When Zn5SSe2Te2 (R3m) is calculated with DFT-r2SCAN, the DOS within ~0.2 eV of EF is 0.216 states/eV per atom.
When Mg2CdSe2Te (Cmc21) (-3% uniaxial deformation along [100]) is calculated with DFT-HSE06, the theoretical minimum direct energy gap is 2.675 eV.